Calculated properties

D03-ordered triiron aluminide was studied in DFT (PBEsol), where its lowest zone-center optical phonon frequency (negative if imaginary) equals 216.5 1/cm.
Al$_{2}$GeSe [I$\bar{4}$2d] was studied in PET-OMAD-S (machine-learned potential), where its lowest zone-center optical phonon frequency (negative if imaginary) equals 72.94 1/cm, its direction-averaged lattice contribution to the thermal conductivity at 300 K equals 17.70 W/mK, its basal-plane (⊥ c) lattice thermal conductivity at T = 300 K equals 18.49 W/mK, its lattice contribution to the c-axis thermal conductivity at 300 K equals 16.13 W/mK and its average lattice thermal conductivity of the isotopically pure crystal at 300 K equals 18.40 W/mK.
CaScNi$_{2}$As$_{2}$ [P$\bar{3}$m1] was studied in DFT (PBEsol), where its lowest zone-center optical phonon frequency (negative if imaginary) equals 34.87 1/cm.
Within DFT (PBEsol), CrB-type NbB [Cmcm] (+4.5% biaxial strain in the (010) plane, other dimensions held) is found to have a lowest zone-center optical phonon frequency (negative if imaginary) of 188.0 1/cm.
Co$_{4}$NiPd$_{3}$Si$_{4}$ [I$\bar{4}$2m] was studied in DFT (r2SCAN) (remark: doubtful), where its lowest zone-center optical phonon frequency (negative if imaginary) equals 15.48 1/cm.
HfAl5 [Cmmm] (+1% uniaxial strain along [001]) was studied in DFT (PBEsol), where its lowest zone-center optical phonon frequency (negative if imaginary) equals 152.1 1/cm.
β-gold monoselenide [C2/m] (+0.5% uniaxial strain along [001]) was studied in rVV10, where its lowest zone-center optical phonon frequency (negative if imaginary) equals 52.83 1/cm.
Within DFT (PBEsol), Mg2Cd2Hg2TeS5 [C2] is found to have a lowest zone-center optical phonon frequency (negative if imaginary) of 20.86 1/cm.
Be$_{2}$CdZn$_{2}$S$_{5}$ [R3m] (at 8 GPa) was studied in DFT (PBEsol), where its lowest zone-center optical phonon frequency (negative if imaginary) equals 35.10 1/cm, its mean high-frequency relative permittivity equals 6.034, its static refractive index n(0) averaged over directions equals 2.457 and its birefringence Δn (n$_{e}$ − n$_{o}$) equals 0.100.
Within HSE03, Hf3NbC4 [Pm-3m] is found to have a lowest zone-center optical phonon frequency (negative if imaginary) of 162.4 1/cm.
Within DFT (PBEsol), MgZnO2 [Cmmm] is found to have a lowest zone-center optical phonon frequency (negative if imaginary) of 62.84 1/cm, a direction-averaged lattice contribution to the thermal conductivity at 300 K of 26.32 W/mK and an average lattice thermal conductivity of the isotopically pure crystal at 300 K of 27.92 W/mK.
Within PET-OMAD-S (machine-learned potential), ordered InAs$_{0.4}$Sb$_{0.6}$ [R3m] is found to have a lowest zone-center optical phonon frequency (negative if imaginary) of 26.39 1/cm, a direction-averaged lattice contribution to the thermal conductivity at 300 K of 7.986 W/mK, a basal-plane (⊥ c) lattice thermal conductivity at T = 300 K of 8.465 W/mK, a lattice contribution to the c-axis thermal conductivity at 300 K of 7.029 W/mK and an average lattice thermal conductivity of the isotopically pure crystal at 300 K of 8.011 W/mK.
Within rVV10, tin selenide [Fmm2] (at 3 GPa) is found to have a lowest zone-center optical phonon frequency (negative if imaginary) of 38.25 1/cm.
Within SevenNet-0 (machine-learned potential), CoIr$_{3}$Sb$_{4}$Se$_{4}$ [R3] (on the lattice of CoIr3Sb4Te4) is found to have a lowest zone-center optical phonon frequency (negative if imaginary) of 57.20 1/cm.
RhNiCu [P4mm] was studied in SevenNet-0 (machine-learned potential), where its lowest zone-center optical phonon frequency (negative if imaginary) equals 78.03 1/cm.
Within PET-MAD-S 1.6 (machine-learned potential), LuRh$_{3}$B$_{2}$ [P6/mmm] is found to have a lowest zone-center optical phonon frequency (negative if imaginary) of 69.78 1/cm.
VPdGeSi [Pmn2$_{1}$] (on the lattice of HfPdGeSi) was studied in DFT (PBEsol), where its lowest zone-center optical phonon frequency (negative if imaginary) equals 86.69 1/cm.
Ga$_{3}$AlAs$_{2}$Sb$_{2}$ [R3m] (-2% uniaxial strain along [1-100]) was studied in DFT (r2SCAN), where its lowest zone-center optical phonon frequency (negative if imaginary) equals 41.34 1/cm.
SrZrSi$_{2}$O$_{7}$ [C2] (+1% biaxial strain in the (001) plane) was studied in DFT (r2SCAN), where its lowest zone-center optical phonon frequency (negative if imaginary) equals 52.21 1/cm, its mean high-frequency relative permittivity equals 3.187 and its static refractive index n(0) averaged over directions equals 1.785.
Within DFT (LDA), Rb$_{2}$RuO$_{2}$Cl$_{4}$ [I4/mmm] is found to have a lowest zone-center optical phonon frequency (negative if imaginary) of -110.4 1/cm.
Within vdW-DF2, WMo$_{2}$ [Fmmm] (on the lattice of NbMo2) is found to have a lowest zone-center optical phonon frequency (negative if imaginary) of 112.6 1/cm.
Within DFT (r2SCAN), Cu$_{3}$AsTe$_{4}$ [I$\bar{4}$2m] is found to have a lowest zone-center optical phonon frequency (negative if imaginary) of 57.06 1/cm.
α-ThSi2-type LaGe2 [I41/amd] was studied in DFT (PBEsol), where its lowest zone-center optical phonon frequency (negative if imaginary) equals 56.15 1/cm.
PdAg$_{2}$Sn$_{4}$ [R$\bar{3}$m] (on the lattice of PdCu2Sn4) was studied in SevenNet-0 (machine-learned potential), where its lowest zone-center optical phonon frequency (negative if imaginary) equals 51.00 1/cm.
AgZnVO$_{4}$ [I$\bar{4}$] (+1.6% biaxial strain in the (100) plane, other dimensions held) was studied in HISS, where its lowest zone-center optical phonon frequency (negative if imaginary) equals 59.83 1/cm.
Ba2InO3Br [P4/nmm] (+2% biaxial strain in the (001) plane, other dimensions held) was studied in DFT (PBEsol), where its lowest zone-center optical phonon frequency (negative if imaginary) equals 30.37 1/cm, its mean high-frequency relative permittivity equals 4.432 and its static refractive index n(0) averaged over directions equals 2.105.
CoPtCu [Imm2] was studied in PET-OMat-S (machine-learned potential), where its lowest zone-center optical phonon frequency (negative if imaginary) equals 132.0 1/cm.
Within AM05, W$_{2}$Ni [I4/mcm] is found to have a lowest zone-center optical phonon frequency (negative if imaginary) of 99.89 1/cm.
YGe3 [Cmcm] (+2% uniaxial strain along [010]) was studied in CHGNet 0.3.0 (machine-learned potential), where its lowest zone-center optical phonon frequency (negative if imaginary) equals -81.13 1/cm.
Ti3Ir2NiGa2Al [Amm2] was studied in SevenNet-0 (machine-learned potential), where its lowest zone-center optical phonon frequency (negative if imaginary) equals 58.82 1/cm.
Within DFT (PBEsol), ZnGa₂SeSTe₂ [P1] (biaxially strained by -3% in the (100) plane) is found to have a lowest zone-center optical phonon frequency (negative if imaginary) of 64.77 1/cm.
ordered Hg$_{0.2}$Zn$_{0.8}$Te [R3m] (at 2 GPa) was studied in PET-OMat-S (machine-learned potential), where its lowest zone-center optical phonon frequency (negative if imaginary) equals 20.52 1/cm.